DFT results

monoclinic BaSrMgB<sub>2</sub>O<sub>6</sub> (Cm) was studied in DFT-PBEsol, where its B<sub>0</sub> equals 96 GPa.